Simulation summary

Task: estimate the MACE-MPA-0 (machine-learned potential) result for monoclinic SrCa3Zr4N8 (strontium calcium zirconium nitride) (space group C2/m, No. 12) (remark: doubtful: the cell and its end members may not have kept one structure).
Answer: energy of mixing from CaZrN2 and SrZrN2 in the Imma structure 28.28 meV/atom